Computed values

r2SCAN ΔSCF on r2SCAN+rVV10 geometries run on aminated (001) surface of monoclinic HfO2 with 3.8 bridging NH2 and 3.8 bridging OH groups per nm², O atom (bonded to 2 O) of intact adsorbed O3, at a coverage of 0.95/nm² (remark: its lab check passed, but had no case like this; the surface is metastable, as it has a lower form; at best metastable, as a reacted form is lower; a bond of the surface opens) finished: initial-state term of ΔE_B(O 1s) relative to the substrate line = 3.13 eV